| crystal | space group | system | theory | remark | result |
|---|---|---|---|---|---|
| tantalum disilicide (TaSi$_2$) | P6$_2$22, no. 180 | interstitial carbon atom | DFT-PBEsol | not checked against measurements | formation energy relative to the most stable C site in the extreme Ta-rich limit, where a native defect has zero formation energy 1.25 eV; formation energy relative to the most stable C site in the extreme Si-rich limit, where a native defect has zero formation energy 1.00 eV; relative formation energy of C (most stable site = 0) at chemical potentials midway between the two limits 0.21 eV |
| Zr$_5$Ge$_3$ (zirconium germanide) | P6$_3$/mcm, no. 193 | after r2SCAN structural relaxation | HSE06 + Boltzmann transport with a constant mean free path | not checked against measurements | three-axis average of the transverse orbital MR at a field-mean free path product of 100 T nm 1.6 %; three-axis average of the transverse orbital MR at a field-mean free path product of 1000 T nm 40 %; orbital contribution to the longitudinal magnetoresistance at Bλ = 100 T nm, averaged over x, y and z 0.57 %; orbital contribution to the longitudinal magnetoresistance at Bλ = 1000 T nm, averaged over x, y and z 12 % |
| reaction Ti(CH3CH(CH3)O)4* + H* → Ti(CH3CH(CH3)O)3* + CH3CH(CH3)OH* on Al-terminated γ-TiAl(110) | - | - | RPBE//rev-vdW-DF2 | this method puts whole depositions too far uphill | reaction energy for separately adsorbed reactants and products 0.47 eV |
| breaking of the Ge-Si bond in a cluster model of SiGe, GeF$_3$-SiH$_3$, on reaction with HF in the aqueous phase | - | associative attack at 1 molar etchant, with 3 more water molecules included explicitly | ωB97M-V/C-PCM//B3LYP-D4 | this method missed its lab check; the change with temperature is unreliable; ωB97M-V's barriers for Ge and SiGe are far above those from measured etch rates | decadic logarithm of the Eyring–Polanyi rate per bond in s⁻¹ at 80 °C with etchant at 1 mol dm⁻³ -16.6 |
| SiO2 | P3121 | α-quartz structure, in tension along [10-10], other stresses relaxed | RPBE | - | true stress σ at a tensile strain of 12.5% 17.3 GPa; true stress σ at a tensile strain of 15% 21.4 GPa; true stress σ at a tensile strain of 17.5% 25.7 GPa; true stress σ at a tensile strain of 20% 30.0 GPa; true stress σ at a tensile strain of 22.5% 34.3 GPa; true stress σ at a tensile strain of 25% 38.4 GPa |
| the reaction Ir(cod)Cp(g) + 5/4 CH3CH(CH3)OH(g) → Ir(s) + 13/8 cod(g) + 5/4 CH3C(CH2)OH(g) | - | cod: 1,5-cyclooctadiene | ωB97M(2) with measured sublimation enthalpies | the same calculation in ωB97M-V missed its lab check | reaction enthalpy at 298 K 1.67 eV |
| O vacancy near the interface of amorphous Al$_2$O$_3$ on bixbyite In$_2$O$_3$(001) | - | 0.1 Å into the amorphous Al2O3 from interface 1, total charge +2, reaction: H in the O vacancy + H on a nearby anion → the vacancy + H2 | HISS | one path at one site in one model; an end point may not be fully relaxed; may include a change elsewhere in the stack; more than one step, with one saddle converged; the path dips below its end; not checked against measurements | E$_{TS}$ − E$_{FS}$ 0.55 eV |
| theta-alumina | - | vacancy–hydrogen defect pair (Vac$_{\mathrm{Al}}$–H$_{\mathrm{i}}$), lowest-energy configuration for each charge state | DD-r2SCAN | the supercell may bias an open shell's anisotropy; not checked against measurements | lowest principal elastic dipole moment at charge -1 and E$_F$ = E$_v$ (positive sign: defect expands the lattice) -13.8 eV; middle of the three eigenvalues of the elastic dipole P, charge state q = -1, Fermi level pinned at the VBM, P > 0 for expansion -4.4 eV; elastic dipole tensor, max. principal value (q = -1, E$_F$ at VBM, > 0 for expansion) 7.7 eV |
| magnesium oxide (MgO) | - | magnesium vacancy defect, lowest-energy configuration for each charge state | DFT-HSE06 | the supercell may bias an open shell's anisotropy; not checked against measurements | lower bound over defect orientations of the formation energy change per unit tensile biaxial strain in the (001) plane, charge -1, Fermi level at VBM -60 meV/%; max. slope of formation energy vs. (001) biaxial tensile strain across orientational variants of the defect, q = -1, E$_F$ = VBM -32 meV/%; minimum ∂E$_{form}$/∂ε over orientations, uniaxial tension along [110] with lateral relaxation, charge state -1, Fermi level at E$_v$ -28 meV/%; strain coefficient of the formation energy (tension positive) for uniaxial loading along [110] with free lateral relaxation, most positive over orientations, charge -1, Fermi level at E$_V$ -15 meV/% |
| ruthenium (Ru) | P6$_3$/mmc, no. 194 | brittle cleavage along a (0001) sheet of Si solutes occupying Ru lattice sites, 3.95 Si atoms/nm² (1 per 4 primitive surface cells), charge-neutral supercell, cleaved between atomic layers 2.13 Å apart, Si on the relaxed cleavage surface | DFT-r2SCAN | - | E$_{vac}$ − E$_F$ (of the face with Si) 4.76 eV |
| SiH$_3$⁻ + Ti(SiH$_3$)$_3$ fragmentation channel in DEA to gaseous Ti(SiH$_3$)$_4$ | - | - | ωB97M-V//ωB97X-D3(BJ) | not checked against measurements; unsure, as CCSD(T) disagrees | E$_{th}$ (thermochemical, 0 K) 0.12 eV |
| amorphous HfO$_2$ with 6.7×10¹⁴ OH/cm² | - | reaction AlMe2(OiPr) → AlMe(OiPr)* + Me* (AlMe2(OiPr) = isopropoxodimethylaluminium), 1.19 nm² supercell, gas pressure 10 Pa | transition-state theory on optB88-vdW//r2SCAN+rVV10 | r2SCAN+rVV10 missed its lab check on sticking probabilities; includes a rearrangement of the surface; one patch of a glass that a learned potential made; the product can fall back, so it assumes a further step that takes 1 s; with estimated vibrations | log10 of the net rate per site in s⁻¹ at 150 °C, ignoring competing reactions -5.3; log10 of the net rate per site in s⁻¹ at 250 °C, ignoring competing reactions -4.4; log10 of the net rate per site in s⁻¹ at 350 °C, ignoring competing reactions -3.7; log10 of the net rate per site in s⁻¹ at 450 °C, ignoring competing reactions -3.3 |
| short-circuited Ag(111)/wurtzite AlN(0001)/Ag(111) capacitor | - | idealized single-domain stack with sharp interfaces, film of 8 cation planes, its in-plane lattice imposed on cubic close-packed Ag | RPBE on r2SCAN+rVV10 geometries | the same calculation in HSE06 missed its lab check; the electrode is strained by up to 5.3%; an electrode reconstructed | electron barrier Φ$_e$ at the interface with negative bound polarization charge 3.37 eV; Φ$_n$ (P pointing toward the interface) 2.18 eV; hole injection barrier at the electrode from which the polarization points away 0.94 eV; hole Schottky barrier height with polarization pointing toward the interface 2.13 eV |
| bare TiN(100) | - | reaction RuCp2 → C10H9Ru* + H* (by C-H scission, with the H going to the surface's N; RuCp2 = bis(cyclopentadienyl)ruthenium) at a full inhibitor layer of bis(dimethylamino)dimethylsilane (bound by SiMe2(NMe2)2 → SiC4H12N* + C2H6N*; 1.1 per nm²), 1.78 nm² cell | rev-vdW-DF2//r2SCAN+rVV10 | not checked against measurements; its electronic state is in doubt | activation barrier relative to the adsorbed state 1.64 eV |
| amorphous InGaZnO4 of low density (5.53 g/cm³) | - | Zn atom (bonded to 4 O; 2.51 Å from the defect) at interstitial H (charge -1; as a hydroxyl; nearest metals Zn at 2.5 Å, Ga at 2.6 Å, In at 2.7 Å, Zn at 2.8 Å and Ga at 3.0 Å) | HSE06 on r2SCAN geometries | such values missed their lab check; a learned potential made the glass; the structure isn't a minimum in HSE06; metals trap two of the electrons, and in HSE06 such forms are almost never as stable as charge +1; includes a lasting rearrangement of the glass | C_Q (e²qQ/h) of ⁶⁷Zn -14.2 MHz |
| B2 YRh | Pm-3m | - | PBEsol + Boltzmann transport with electron-phonon scattering | the same calculation in r2SCAN missed its lab check on Hall coefficients for a constant mean free path; may not be converged | normal Hall coefficient at 295 K (low field, negative for n-type conduction) 0.725 ×10⁻¹⁰ m³/C; phonon-limited Hall mobility μ$_H$ at 295 K 11 cm2/V·s |